First-principles data

| formula | space group | system | functional | remark | mean distance to the nearest neighbour [Å] | distance between the film's outermost nuclei [Å] | shortest distance between two atoms [Å] |
|---|---|---|---|---|---|---|---|
| NiPtSi2(100) surface | Pmn21, #31 | d_slab = 5.2 Å | GGA-PBEsol | - | 2.289 | 3.398 | 2.231 |
| marcasite FeTe2 | Pnnm | (001) surface, 9.6 Å film | GGA-PBEsol | doubtful | 2.431 | 7.737 | 2.373 |